With r²SCAN, we obtain for monoclinic Sr₃WO₆ in Cc an electron band mass of 2.10 m_0.